Crystal, Symmetry, System, Theory, Result
YAgO2, #194, "(0001) biaxial strain, ε = +1.2%", PBE, E(ε) − E(0) 2.425 meV per atom; direction-averaged in-plane stress σip (positive for tension) 2.083 GPa
marcasite-type OsP2, Pnnm, +2% uniaxial strain along [100], PBEsol, lowest ω_opt(Γ) (< 0 if imaginary) 152.3 cm^-1